Simulation summary

We ran LDA on GaZrHf (No. 46) (on the lattice of HfZrAl) and found that its average nearest-neighbour interatomic distance is 2.768 Å and its ⟨d⟩ from the Ga site to its 10 NNs is 2.806 Å.